Q: What does DFT (r2SCAN) give for MgHfAsP [P2/m]?
A: The mean As–neighbor distance (6 nearest neighbors) is 2.698 Å and the mean P–neighbor distance (6 nearest neighbors) is 2.699 Å.